## AlCl₂I* → AlClI* + Cl* on the Al-terminated Al₃Ta(110) surface
rev-vdW-DF2 results
transition-state Al–Cl bond length for the bond being broken: 5.14 angstrom
transition-state imaginary-mode wavenumber with immobile slab atoms, sign dropped: 15 1/cm
Bader charge on the adsorbate in the transition state (net): -1.22 e
ZPE(TS) − ZPE(reactant state): -0.01 eV

## loss of one Cl atom from adsorbed AlCl₃I to the Al/Sc-terminated Al₃Sc(111) surface, leaving AlCl₂I* and Cl*
rev-vdW-DF2 results
transition-state Al–Cl bond length for the bond being broken: 2.29 angstrom
transition-state imaginary-mode wavenumber with immobile slab atoms, sign dropped: 80 1/cm
Bader charge on the adsorbate in the transition state (net): -0.93 e
ZPE(TS) − ZPE(reactant state): -0.02 eV